WVCsO$_6$ [P2$_1$/m] by r²SCAN => density 5.42 g/cm³, cohesive energy 5.76 eV/atom